Simulation summary

a-SiO$_{2}$ surface, OH coverage 4.1 nm⁻², reaction O-H* + (O)2MoCl3* → (O)3MoCl2* + HCl (later ligand exchange; following O-H* + MoCl5 → O-MoCl4* + HCl and then O-H* + O-MoCl4* → (O)2MoCl3* + HCl; the grafted Mo is bonded to two O of the surface), 1.45 nm² cell
functional: r²SCAN+rVV10
remark: this method missed its lab check on barriers; one patch of a glass that a learned potential made
forward reaction barrier, E$_{a}$,fwd: 0.80 eV
activation energy of the reverse reaction starting from the adsorbed products: 0.02 eV
overall activation energy, largest rise from any state to a later one, with desorption included: 1.07 eV

clean Mo(110) surface, reaction Mo(NMe2)4 → C8H23MoN4* + H* (by C-H scission; Mo(NMe2)4 = tetrakis(dimethylamido)molybdenum), 1.12 nm² cell
functional: r²SCAN+rVV10
remark: this method missed its lab check on barriers; other bonds change too; the adsorbed molecule has a nearly broken bond
reaction barrier from the adsorbed state: 0.38 eV

H-covered Si(001)-2×1, with one P atom just under the site, reaction BH3(g) + H* → BH2* + H2(g) (exchange with a surface group; the two bonds swap partners) at a surface Si atom, 2.36 nm² cell
functional: r²SCAN+rVV10
remark: not checked against measurements; a higher saddle may lie on the way; the saddle covers only a later part of the step
energy barrier measured from the adsorbed state: 0.74 eV
transition state energy with respect to the isolated reactants: -0.14 eV

Si(100)-(2×1), with one F on each dimer atom, etch step (*Si)SiF3 + *Ge-F → *Si + *Ge + SiF4(g) (SiF4 leaving, with a neighbour's F; once the site has reacted with 2 F2; Ge in place of one of the site's Si neighbours), 1.18 nm² cell
functional: RPBE//r²SCAN+rVV10
remark: r2SCAN+rVV10 missed its lab check on barriers
ΔE‡: 0.50 eV
E$_{a}$,rev (from the adsorbed products): 1.46 eV

H-terminated 4H-SiC(11$\bar{2}$0), reaction SiCl2(g) + H* → SiHCl2* (insertion in a surface bond) at a surface Si atom, 1.07 nm² cell
functional: r²SCAN+rVV10
remark: not checked against measurements
energy barrier measured from the adsorbed state: 0.78 eV
transition state energy with respect to the isolated reactants: 0.19 eV
reverse activation energy: 1.85 eV
overall barrier height, largest energy difference between any state and a later, higher one: 0.78 eV

diamond (111) (H-terminated apart from the reacting site), reaction H(g) + CH3* → CH2* + H2(g) (abstraction by a radical) at a surface C atom, a neighbouring C bears H, 0.88 nm² cell
functional: RPBE//r²SCAN+rVV10
remark: r2SCAN+rVV10 missed its lab check on barriers
energy barrier measured from the adsorbed state: 0.26 eV
transition state energy with respect to the isolated reactants: 0.34 eV
activation energy of the reverse reaction starting from the adsorbed products: 0.67 eV
overall activation energy, largest rise from any state to a later one, with desorption included: 0.34 eV

amorphous Al$_{2}$O$_{3}$ with 7.2×10¹⁴ OH/cm², reaction BuNH2 → C4H10N* + H* (by N-H scission; BuNH2 = butylamine), 1.11 nm² cell
functional: r²SCAN+rVV10
remark: this method missed its lab check on barriers; one patch of a glass that a learned potential made; the slab has a lower form
reaction barrier from the adsorbed state: 1.41 eV
TS energy relative to separated reactants: -0.26 eV

amorphous HfO2 with 6.7 F per nm², ligand transfer F* + NbCl5 → Cl* + NbFCl4, which hands Cl to a top Hf atom (originally bonded to 5 F and 1 O), 1.19 nm² cell
functional: r²SCAN+rVV10
remark: this method missed its lab check on barriers; a higher saddle may lie on the way; a lower path may exist; one patch of a glass that a learned potential made; the barrier may be largely the molecule's release from another site; the surface is metastable, as it has a lower form
energy barrier from the adsorbed state: 0.86 eV
TS energy relative to separated reactants: -0.69 eV
E$_{a}$,rev (from the adsorbed products): 0.18 eV

clean TiN(100), reaction Ta(NMe2)5 → C10H29N5Ta* + H* (by C-H scission, with the H going to the surface's N; Ta(NMe2)5 = pentakis(dimethylamido)tantalum), 1.16 nm² cell
functional: RPBE//r²SCAN+rVV10
remark: r2SCAN+rVV10 missed its lab check on barriers; crowded by its periodic images
reaction barrier from the adsorbed state: 1.16 eV
TS energy relative to separated reactants: 3.49 eV

otherwise H-covered Si0.75Ge0.25(001)-2×1, strained to the lattice of Si (−1.0%), reaction Ge2H6(g) → GeH3* + GeH3* (dissociative adsorption; GeH3 goes to the Ge atom and GeH3 to the Si atom) at the two atoms of one dimer (bare Si and bare Ge), 2.36 nm² cell
functional: HSE06-D3(BJ)//r²SCAN+rVV10
remark: r2SCAN+rVV10 missed its lab check on barriers; one random arrangement of the alloy
energy barrier measured from the adsorbed state: 0.87 eV
transition state energy with respect to the isolated reactants: 0.08 eV
overall barrier height, largest energy difference between any state and a later, higher one: 0.87 eV

clean Si(001)-2×1 with one Ge atom at the nearest top-layer site of the same type, not bonded to the site, reaction SiH4(g) → SiH3* + H* (dissociative adsorption) at the two atoms of one dimer (bare Si and bare Si), 2.36 nm² cell
functional: HSE06-D3(BJ)//r²SCAN+rVV10
remark: r2SCAN+rVV10 missed its lab check on barriers
energy barrier measured from the adsorbed state: 0.33 eV
transition state energy with respect to the isolated reactants: -0.22 eV
reverse activation energy: 2.08 eV
overall barrier height, largest energy difference between any state and a later, higher one: 0.33 eV

clean W(110) surface, reaction SiMe3Cl → SiC3H9* + Cl* (SiMe3Cl = chlorotrimethylsilane), 1.13 nm² cell
functional: rev-vdW-DF2//r²SCAN+rVV10
remark: r2SCAN+rVV10 missed its lab check on barriers
reaction barrier from the adsorbed state: 0.49 eV
TS energy relative to separated reactants: -0.17 eV